Compound & Space group & Method & Result \\
\hline
gamma-NiZrH$_3$ & - & DFT-r2SCAN & charge-current spin polarization P$_j$ (majority spin positive) 0.00 %; smallest principal value of the plasma frequency tensor 3.47 eV; maximum plasma frequency over all directions 4.38 eV; ρ × λ 14.4 10⁻¹⁶ Ω m²; product of bulk resistivity and mean free path along the most favourable axis 11.9 10⁻¹⁶ Ω m²; ρ × λ (worst-case axis) 17.8 10⁻¹⁶ Ω m² \\
BiTe2 & P-3m1 & DFT-r2SCAN & charge-current spin polarization P$_j$ (majority spin positive) 0.00 %; smallest principal value of the plasma frequency tensor 6.97 eV; maximum plasma frequency over all directions 8.18 eV; ρ × λ 9.9 10⁻¹⁶ Ω m²; product of bulk resistivity and mean free path along the most favourable axis 8.4 10⁻¹⁶ Ω m²; ρ × λ (worst-case axis) 10.8 10⁻¹⁶ Ω m² \\
tantalum dioxide & No. 12 & r2SCAN+rVV10 & charge-current spin polarization P$_j$ (majority spin positive) 0.00 %; rms Fermi velocity 4.35 10⁵ m/s; smallest principal value of the plasma frequency tensor 1.41 eV; ρ × λ 40.0 10⁻¹⁶ Ω m²; product of bulk resistivity and mean free path along the most favourable axis 23.5 10⁻¹⁶ Ω m²; ρ × λ (worst-case axis) 82.6 10⁻¹⁶ Ω m² \\
Ga$_4$Au$_4$Cs & No. 87 & DFT-r2SCAN & charge-current spin polarization P$_j$ (majority spin positive) 0.00 %; largest minus smallest principal plasma frequency 0.89 eV \\
TlSbAsO6 & P312 & r2SCAN+rVV10 & charge-current spin polarization P$_j$ (majority spin positive) 0.00 %; rms Fermi velocity 3.85 10⁵ m/s; smallest principal value of the plasma frequency tensor 2.43 eV; ρ × λ 26.9 10⁻¹⁶ Ω m²; product of bulk resistivity and mean free path along the most favourable axis 19.7 10⁻¹⁶ Ω m²; ρ × λ (worst-case axis) 33.0 10⁻¹⁶ Ω m² \\
In$_5$S$_7$ & No. 12 & DFT-r2SCAN & charge-current spin polarization P$_j$ (majority spin positive) 0.00 %; smallest principal value of the plasma frequency tensor 0.46 eV; maximum plasma frequency over all directions 3.50 eV; ρ × λ 75.0 10⁻¹⁶ Ω m²; product of bulk resistivity and mean free path along the most favourable axis 31.1 10⁻¹⁶ Ω m²; rms Fermi velocity 6.80 10⁵ m/s \\
SnAg$_2$Cu$_2$ & No. 11 & r2SCAN+rVV10 & charge-current spin polarization P$_j$ (majority spin positive) 0.00 %; rms Fermi velocity 10.92 10⁵ m/s; smallest principal value of the plasma frequency tensor 6.28 eV; ρ × λ 10.9 10⁻¹⁶ Ω m²; product of bulk resistivity and mean free path along the most favourable axis 8.8 10⁻¹⁶ Ω m²; ρ × λ (worst-case axis) 13.8 10⁻¹⁶ Ω m² \\
Sc5CN4 & I4/m & DFT-r2SCAN & charge-current spin polarization P$_j$ (majority spin positive) 0.00 %; smallest principal value of the plasma frequency tensor 2.71 eV; maximum plasma frequency over all directions 4.32 eV; ρ × λ 20.1 10⁻¹⁶ Ω m²; product of bulk resistivity and mean free path along the most favourable axis 11.6 10⁻¹⁶ Ω m²; ρ × λ (worst-case axis) 31.9 10⁻¹⁶ Ω m² \\
CuZr & No. 221 & DFT-r2SCAN & charge-current spin polarization P$_j$ (majority spin positive) -41 %; smallest principal value of the plasma frequency tensor 4.60 eV; maximum plasma frequency over all directions 4.60 eV; ρ × λ 12.8 10⁻¹⁶ Ω m²; product of bulk resistivity and mean free path along the most favourable axis 12.8 10⁻¹⁶ Ω m²; ρ × λ (worst-case axis) 12.8 10⁻¹⁶ Ω m² \\
Bi$_3$Te$_4$ & No. 166 & DFT-r2SCAN & charge-current spin polarization P$_j$ (majority spin positive) 0.00 %; smallest principal value of the plasma frequency tensor 3.07 eV; maximum plasma frequency over all directions 4.73 eV; ρ × λ 21.1 10⁻¹⁶ Ω m²; product of bulk resistivity and mean free path along the most favourable axis 17.8 10⁻¹⁶ Ω m²; ρ × λ (worst-case axis) 33.9 10⁻¹⁶ Ω m² \\
filled skutterudite Fe$_4$BaP$_{12}$ & - & DFT-r2SCAN & charge-current spin polarization P$_j$ (majority spin positive) 6 %; smallest principal value of the plasma frequency tensor 1.36 eV; maximum plasma frequency over all directions 1.36 eV; ρ × λ 60.1 10⁻¹⁶ Ω m²; product of bulk resistivity and mean free path along the most favourable axis 60.1 10⁻¹⁶ Ω m²; ρ × λ (worst-case axis) 60.1 10⁻¹⁶ Ω m² \\
Ca$_3$KN$_{12}$ & No. 191 & DFT-PBEsol & charge-current spin polarization P$_j$ (majority spin positive) 0.00 % \\
ordered Ga$_{0.75}$Al$_{0.25}$ & No. 8 & DFT-r2SCAN & charge-current spin polarization P$_j$ (majority spin positive) 0.00 %; smallest principal value of the plasma frequency tensor 2.13 eV; maximum plasma frequency over all directions 6.45 eV; ρ × λ 28.2 10⁻¹⁶ Ω m²; product of bulk resistivity and mean free path along the most favourable axis 15.1 10⁻¹⁶ Ω m²; ρ × λ (worst-case axis) 90.1 10⁻¹⁶ Ω m² \\
Au3Hg & P-3m1 & DFT-r2SCAN & charge-current spin polarization P$_j$ (majority spin positive) 0.00 %; smallest principal value of the plasma frequency tensor 7.45 eV; maximum plasma frequency over all directions 8.28 eV; ρ × λ 11.0 10⁻¹⁶ Ω m²; product of bulk resistivity and mean free path along the most favourable axis 10.4 10⁻¹⁶ Ω m²; ρ × λ (worst-case axis) 11.4 10⁻¹⁶ Ω m² \\
Bi$_2$Nd & No. 63 & r2SCAN+rVV10 & charge-current spin polarization P$_j$ (majority spin positive) 0.00 %; rms Fermi velocity 9.15 10⁵ m/s; smallest principal value of the plasma frequency tensor 3.56 eV; ρ × λ 17.8 10⁻¹⁶ Ω m²; product of bulk resistivity and mean free path along the most favourable axis 13.9 10⁻¹⁶ Ω m²; ρ × λ (worst-case axis) 33.0 10⁻¹⁶ Ω m² \\
PdNiMgSb & No. 129 & DFT-r2SCAN & charge-current spin polarization P$_j$ (majority spin positive) 0.00 %; smallest principal value of the plasma frequency tensor 4.78 eV; maximum plasma frequency over all directions 5.27 eV; ρ × λ 12.7 10⁻¹⁶ Ω m²; product of bulk resistivity and mean free path along the most favourable axis 12.0 10⁻¹⁶ Ω m²; ρ × λ (worst-case axis) 14.3 10⁻¹⁶ Ω m² \\